DFT results

With DFT (r2SCAN), we obtain for UIr$_{3}$B$_{2}$ (P6/mmm) (remark: the magnetic order is undecided) a maximum magnetic moment on an individual atom of 2.08 μ_B, a magnetization of 0.00 T, an abs((N_↑ − N_↓)/(N_↑ + N_↓)) at E$_{F}$ of 0.0 % and an energy of the lowest non-ferromagnetic order relative to the ferromagnetic state of -1 meV per magnetic atom.